Computed values

* single Ag adatom on clean Si(100)-p(2×2) with buckled dimers, unreacted with the surface: HSE06+D3(BJ)//r²SCAN+rVV10 (remark: the same calculation in r2SCAN+rVV10 missed its lab check; may include a change of the surface itself; the program warned about an electronic state) binding energy against the free atom (positive if bound) 2.55 eV